DFT results

HSE12s gives InAl2N2P (space group Cm, #8) a density of electronic states g(E) within roughly 0.4 eV on either side of the Fermi level of 0.041 states/eV per atom.

DFT (PBEsol) predicts that LuPtSi (space group Pnma, #62) has a density of electronic states g(E) within roughly 0.4 eV on either side of the Fermi level of 0.382 states/eV per atom, a shear modulus (VRH average) of 71.15 GPa, a modulus of elasticity (Hill average) of 185.1 GPa, a polycrystalline Poisson's ratio ν (Hill average) of 0.301, a polycrystalline longitudinal sound velocity of 4.442 km s⁻¹ and an aggregate shear-wave velocity VS of 2.371 km s⁻¹.

r2SCAN meta-GGA predicts that Nb4Rh4Sn3Sb (space group P-43m, #215) (ε_biax = +1% in the (111) plane, all other strains zero) has a density of electronic states g(E) within roughly 0.4 eV on either side of the Fermi level of 0.908 states/eV per atom, an energy difference ΔE with respect to the unstrained lattice of 4.610 meV/atom and an avg. in-plane stress (+ = tension) of 3.641 GPa.

r2SCAN meta-GGA gives InGa2N2Sb (space group P1, #1) a density of electronic states g(E) within roughly 0.4 eV on either side of the Fermi level of 0.169 states/eV per atom.

r2SCAN meta-GGA predicts that ordered Sn0.375Si0.125Ge0.5 (space group Pm, #6) has a density of electronic states g(E) within roughly 0.4 eV on either side of the Fermi level of 0.061 states/eV per atom, a frequency of the highest optical mode at Γ in the computed cell of 359.7 1/cm and a ΔH_mix relative to SnGe (Pmna) and SiGe (Pmna) of 29.65 meV/atom.

HISS gives NbWRu6Si4 (space group I4/mmm, #139) a density of electronic states g(E) within roughly 0.4 eV on either side of the Fermi level of 0.322 states/eV per atom and a frequency of the highest optical mode at Γ in the computed cell of 444.5 1/cm.

DFT (PBEsol) predicts that ReSn4 (space group I4/mmm, #139) has a density of electronic states g(E) within roughly 0.4 eV on either side of the Fermi level of 0.521 states/eV per atom, a shear modulus (VRH average) of 39.40 GPa, a modulus of elasticity (Hill average) of 101.6 GPa, a frequency of the highest optical mode at Γ in the computed cell of 194.7 1/cm, a polycrystalline Poisson's ratio ν (Hill average) of 0.290 and a polycrystalline longitudinal sound velocity of 3.859 km s⁻¹.

r2SCAN meta-GGA predicts that SnC7Si4 (space group P1) has a density of electronic states g(E) within roughly 0.4 eV on either side of the Fermi level of 0.099 states/eV per atom.

v2-sregTM predicts that ZrAuGa (space group P-6m2) has a density of electronic states g(E) within roughly 0.4 eV on either side of the Fermi level of 0.369 states/eV per atom.

DFT-LDA predicts that L12 TiPt3 (space group Pm-3m, #221) has a density of electronic states g(E) within roughly 0.4 eV on either side of the Fermi level of 0.776 states/eV per atom.

optB88-vdW predicts that Ge3Sn4 (space group R3m, #160) has a density of electronic states g(E) within roughly 0.4 eV on either side of the Fermi level of 0.115 states/eV per atom.

HSE06 hybrid DFT predicts that Be2Ru (space group P63/mmc, #194) has a density of electronic states g(E) within roughly 0.4 eV on either side of the Fermi level of 0.445 states/eV per atom.

r2SCAN meta-GGA predicts that CoIr2 (space group P-3m1, #164) has a density of electronic states g(E) within roughly 0.4 eV on either side of the Fermi level of 1.033 states/eV per atom, a spin polarisation of the electronic states near the Fermi level of -16.75 %, a frequency of the highest optical mode at Γ in the computed cell of 275.9 1/cm and a largest on-site spin moment of 1.902 μ_B.

DFT-LDA predicts that LaLu2Ga2 (space group Fmmm, #69) has a density of electronic states g(E) within roughly 0.4 eV on either side of the Fermi level of 0.873 states/eV per atom.

DFT (PBEsol) predicts that In2CuGa3O6 (space group C2/m, #12) has a density of electronic states g(E) within roughly 0.4 eV on either side of the Fermi level of 0.213 states/eV per atom, a shear modulus (VRH average) of 62.74 GPa, a modulus of elasticity (Hill average) of 164.4 GPa, a frequency of the highest optical mode at Γ in the computed cell of 621.9 1/cm, a ΔH_mix relative to CuGaO2 (R-3m) and InGaO2 (R-3m) of 75.27 meV/atom and a polycrystalline Poisson's ratio ν (Hill average) of 0.310.

HSE06+D3(BJ) predicts that Cu2VS4 (space group P-42m, #111) has a density of electronic states g(E) within roughly 0.4 eV on either side of the Fermi level of 0.488 states/eV per atom.

DFT-LDA gives La6Tl4AlGa (space group C2/m, #12) a density of electronic states g(E) within roughly 0.4 eV on either side of the Fermi level of 0.810 states/eV per atom.

rVV10 gives Hf3TiSe5Te3 (space group P3m1, #156) (at a pressure of 4 GPa) a density of electronic states g(E) within roughly 0.4 eV on either side of the Fermi level of 0.332 states/eV per atom.

DFT (PBEsol) predicts that Al3Rh3Ni2PdZn3 (space group Imm2, #44) has a density of electronic states g(E) within roughly 0.4 eV on either side of the Fermi level of 0.402 states/eV per atom and a frequency of the highest optical mode at Γ in the computed cell of 322.9 1/cm.

HISS gives TaNbNi (space group Ima2, #46) a density of electronic states g(E) within roughly 0.4 eV on either side of the Fermi level of 0.684 states/eV per atom, a shear modulus (VRH average) of 86.28 GPa, a modulus of elasticity (Hill average) of 230.2 GPa, a frequency of the highest optical mode at Γ in the computed cell of 354.6 1/cm, a polycrystalline Poisson's ratio ν (Hill average) of 0.334 and a polycrystalline longitudinal sound velocity of 5.377 km s⁻¹.

BEEF-vdW predicts that ScPb (space group P21/m, #11) has a density of electronic states g(E) within roughly 0.4 eV on either side of the Fermi level of 0.707 states/eV per atom.

HISS gives NbCo5 (space group Cmmm, #65) a density of electronic states g(E) within roughly 0.4 eV on either side of the Fermi level of 0.338 states/eV per atom, a spin polarisation of the electronic states near the Fermi level of -5.52 % and a largest on-site spin moment of 2.116 μ_B.

r2SCAN meta-GGA gives Ba2Ga3Si (space group P6/mmm) a density of electronic states g(E) within roughly 0.4 eV on either side of the Fermi level of 0.430 states/eV per atom, a frequency of the highest optical mode at Γ in the computed cell of 311.8 1/cm and a ΔH_mix relative to BaSi2 (P-3m1) and BaGa2 (P-3m1) of -45.99 meV/atom.

DFT-LDA gives Hf2Zr3VN6 (space group P-62m) a density of electronic states g(E) within roughly 0.4 eV on either side of the Fermi level of 0.389 states/eV per atom and a largest on-site spin moment of 0.000 μ_B.

PBEsol+SOC predicts that Rh2Co4AlGa5 (space group I4/mmm, #139) has a density of electronic states g(E) within roughly 0.4 eV on either side of the Fermi level of 0.480 states/eV per atom, a largest on-site spin moment of 0.234 μ_B and a maximum absolute m_orb over all atomic sites of 0.013 μ_B.

DFT (PBEsol) gives ordered Cu5Sn0.5Ge0.5 (space group C2/m, #12) (at a pressure of 1.5 GPa) a density of electronic states g(E) within roughly 0.4 eV on either side of the Fermi level of 0.290 states/eV per atom.

DFT (PBEsol) predicts that Ta5Mo (space group Cmmm, #65) has a density of electronic states g(E) within roughly 0.4 eV on either side of the Fermi level of 1.144 states/eV per atom, a shear modulus (VRH average) of 67.38 GPa, a modulus of elasticity (Hill average) of 183.3 GPa, a frequency of the highest optical mode at Γ in the computed cell of 197.6 1/cm, a polycrystalline Poisson's ratio ν (Hill average) of 0.360 and a polycrystalline longitudinal sound velocity of 4.373 km s⁻¹.

DFT-LDA predicts that BaSr3Cu2O4Se2 (space group I4mm, #107) has a density of electronic states g(E) within roughly 0.4 eV on either side of the Fermi level of 0.374 states/eV per atom.

rev-vdW-DF2 gives Ca2Ru2GaSi (space group P4mm, #99) a density of electronic states g(E) within roughly 0.4 eV on either side of the Fermi level of 0.594 states/eV per atom.

HSE06 hybrid DFT predicts that Nb6Mo2WPt3 (space group Immm, #71) (remark: doubtful: the cells may differ in a second way, such as a distortion that only some of them made, so their differences needn't come from the stated change) has a density of electronic states g(E) within roughly 0.4 eV on either side of the Fermi level of 0.750 states/eV per atom and a frequency of the highest optical mode at Γ in the computed cell of 241.8 1/cm.

WC predicts that Mn2NiPt9 (space group P-3m1, #164) (under biaxial strain of +0.8% in the (0001) plane) has a density of electronic states g(E) within roughly 0.4 eV on either side of the Fermi level of 1.100 states/eV per atom, a spin polarisation of the electronic states near the Fermi level of 1.49 % and a largest on-site spin moment of 3.702 μ_B.

DFT (PBEsol) predicts that Ta2TiCo9 (space group P-3m1, #164) (under biaxial strain of -1.5% in the (0001) plane) has a density of electronic states g(E) within roughly 0.4 eV on either side of the Fermi level of 1.148 states/eV per atom, an energy difference ΔE with respect to the unstrained lattice of 9.673 meV/atom and an avg. in-plane stress (+ = tension) of -9.476 GPa.